| formula | case | functional | remark | result |
|---|---|---|---|---|
| the gas-phase reaction AlH2(N(CH3)2) → AlH3 + CH3NCH2 | - | r²SCAN+rVV10//PBE0-D3(BJ) | the same calculation in ωB97M-V missed its lab check on main-group barriers; the saddle lies below the separated products | ΔH‡(298 K), single step 142.9 kJ/mol |
| the gas-phase ligand exchange SiCl(CH3)3 + SiH3N(CH3)2 → Si(CH3)3(N(CH3)2) + SiH3Cl | - | ωB97M-V//ωB97X-D3(BJ) | not checked against measurements | activation enthalpy ΔH‡ at 298 K for the singlet pathway from isolated reactants 108.2 kJ/mol |
| reaction of MoOCl4 with HI to form MoOCl3I and HCl in the gas phase | - | ωB97M-V//ωB97X-D3(BJ) | this method missed its lab check on activation energies | activation enthalpy ΔH‡ at 298 K for the singlet pathway from isolated reactants 54.5 kJ/mol |
| gas-phase abstraction Ru(PhEt)(chd) + CH3 → Ru(cyclo[C(CH2CH2)CHCHCHCHCH])(chd) + CH4 | PhEt: ethylbenzene, chd: 1,3-cyclohexadiene | PW6B95-D3(BJ)//ωB97X-D3(BJ) | the same calculation in ωB97M-V missed its lab check on activation energies | enthalpy of activation at 298 K (doublet pathway, from separated reactants) 44.6 kJ/mol |
| gas-phase reaction Al(CH3CH(CH2)CH3)Br2 → Al(CH3)Br2 + CH3CHCH2 | - | ωB97M-V//PBE0-D3(BJ) | this method missed its lab check on main-group barriers | ΔH‡(298 K), single step 149.0 kJ/mol |
| gas-phase reaction Al(iPr-amd)Cl2 → Al(CH3)Cl2 + CH3CH(CH3)NCNCH(CH3)CH3 | iPr-amd: N,N'-diisopropylacetamidinate | rev-vdW-DF2//PBE0-D3(BJ) | the same calculation in ωB97M-V missed its lab check on main-group barriers; the saddle lies below the separated products; a bond opens before this saddle, over an unknown barrier | ΔH‡(298 K), single step 226.6 kJ/mol |
| the gas-phase reaction Si(CH3)3(N(CH3)2) + SiCl(OSiH3)3 → SiCl(CH3)3 + Si(OSiH3)3(N(CH3)2) | second reactant: a molecular model of a chloride; surface modeled: silica | ωB97M-V//ωB97X-D3(BJ) | not checked against measurements; part of the path wasn't followed, so the barrier may be higher | activation enthalpy ΔH‡ at 298 K for the singlet pathway from isolated reactants 83.1 kJ/mol |
| gas-phase abstraction reaction of AlF3 with SiCl3 to give AlF2 and SiCl3F | - | r²SCAN-D4//ωB97X-D3(BJ) | the same calculation in ωB97M-V missed its lab check on activation energies; a lower saddle may exist | enthalpy of activation at 298 K (doublet pathway, from separated reactants) 7.0 kJ/mol |
| the gas-phase reaction W(OEt)6 + NH3 → W(NH2)(OEt)5 + EtOH | - | ωB97M-V//PBE0-D3(BJ) | not checked against measurements; the barrier from the reactants' complex may be much higher | single-step enthalpy barrier at 298 K from separated reactants 102.9 kJ/mol; one-step Gibbs free energy barrier at 298 K and 1 bar relative to the separated reactants 155 kJ/mol; one-step Gibbs free energy barrier at 500 K and 1 bar relative to the separated reactants 189 kJ/mol; one-step Gibbs free energy barrier at 700 K and 1 bar relative to the separated reactants 222 kJ/mol |
| gas-phase reaction Al(C2H5)2(CH3O) → AlH(C2H5)(CH3O) + C2H4 | - | PBE0-D3(BJ) | the same calculation in ωB97M-V missed its lab check on main-group barriers | ΔH‡(298 K), single step 142.7 kJ/mol; entropy of activation at 298 K and 1 bar for a single step -16 J/(mol K) |
| gas-phase reaction RhHI2 → RhI + HI | - | PBE0-D3(BJ) | not checked against measurements; the saddle lies below the separated products; a ground state's spin is unsure; the products need a change of spin | one-step activation enthalpy at 298 K 114.8 kJ/mol; ΔS‡ (298 K, 1 bar), one step 17 J/(mol K) |
| gas-phase reaction HfCl3(NEt2) → HfCl3(NHEt) + C2H4 | - | ωB97M(2)//PBE0-D3(BJ) | not checked against measurements | one-step activation enthalpy at 298 K 327.4 kJ/mol |
| the gas-phase reaction Ba(OtBu)2 → Ba(OH)(OtBu) + Me2C=CH2 | - | PBE0-D3(BJ) | not checked against measurements | one-step activation enthalpy at 298 K 250.8 kJ/mol; ΔS‡ (298 K, 1 bar), one step -8 J/(mol K) |
| gas-phase reaction Ga(NMe2) → GaH + MeN=CH2 | - | CCSD(T)//PBE0-D3(BJ) | not checked against measurements; the saddle lies below the separated products | one-step activation enthalpy at 298 K 151.6 kJ/mol |
| gas-phase reaction BiH3 + NH3 → BiH2(NH2) + H2 | - | CCSD(T)//PBE0-D3(BJ) | not checked against measurements; the barrier from the reactants' complex may be much higher | single-step enthalpy barrier at 298 K from separated reactants 181.7 kJ/mol |
| the gas-phase reaction Ga(iPr)Cl2 → GaHCl2 + propene | - | PBE0-D3(BJ) | the same calculation in ωB97M-V missed its lab check | one-step activation enthalpy at 298 K 190.4 kJ/mol; ΔS‡ (298 K, 1 bar), one step -11 J/(mol K) |
| gas-phase reaction Nb(OMe)5 + NH3 → Nb(NH2)(OMe)4 + MeOH | - | PBE0-D3(BJ) | not checked against measurements; the saddle lies below the separated products; the barrier from the reactants' complex may be much higher | single-step enthalpy barrier at 298 K from separated reactants 8.0 kJ/mol; entropy of activation at 298 K and 1 bar (elementary step, from separated reactants) -167 J/(mol K) |
| gas-phase reaction Rh(Me-amd)(CO)2 + H2 → RhH(CO)2 + HMe-amd | Me-amd: N,N'-dimethylacetamidinato | r²SCAN-D4//PBE0-D3(BJ) | not checked against measurements; the saddle lies below the separated products; a lower saddle may have been missed; oxidative addition wasn't searched | single-step enthalpy barrier at 298 K from separated reactants 68.8 kJ/mol |
| gas-phase reaction TaCl4(OEt) → TaHCl4 + MeCHO | - | ωB97M-V//PBE0-D3(BJ) | not checked against measurements; the saddle lies below the separated products | one-step activation enthalpy at 298 K 176.1 kJ/mol; activation Gibbs energy ΔG‡ at 298 K and 1 bar for a single step 179 kJ/mol; activation Gibbs energy ΔG‡ at 500 K and 1 bar for a single step 179 kJ/mol; activation Gibbs energy ΔG‡ at 700 K and 1 bar for a single step 180 kJ/mol |
| gas-phase reaction of Ir(CH2CHCH2)(CO)3 with SiH2Cl2 giving the oxidative-addition product Ir(CH2CHCH2)(SiH2Cl)Cl(CO)3 | - | r²SCAN-D4//ωB97X-D3(BJ) | the same calculation in ωB97M-V missed its lab check on activation energies | activation enthalpy ΔH‡ at 298 K for the singlet pathway from isolated reactants 112.9 kJ/mol |
| gas-phase reaction SiMe3(OEt) + HF → SiMe2F(OEt) + CH4 | - | ωB97M(2)//PBE0-D3(BJ) | not checked against measurements; the barrier from the reactants' complex may be much higher | single-step enthalpy barrier at 298 K from separated reactants 132.3 kJ/mol |
| gas-phase reaction HiPr-amd → CH3CH(CH3)NHC(CH3)NH + CH3CHCH2 | HiPr-amd: N,N'-diisopropylacetamidine | ωB97M-V//PBE0-D3(BJ) in PySCF | this method missed its lab check on main-group barriers | ΔH‡(298 K), single step 272.4 kJ/mol |
| gas-phase reaction BiH2(NEtMe) → BiH + HNEtMe | - | ωB97M(2)//PBE0-D3(BJ) | not checked against measurements; the products need a change of spin | one-step activation enthalpy at 298 K 133.3 kJ/mol |
| bimolecular gas-phase exchange AlF3 + SiH2Cl2 → AlHF2 + SiHCl2F | - | ωB97M-V//ωB97X-D3(BJ) | not checked against measurements | activation enthalpy ΔH‡ at 298 K for the singlet pathway from isolated reactants 28.8 kJ/mol |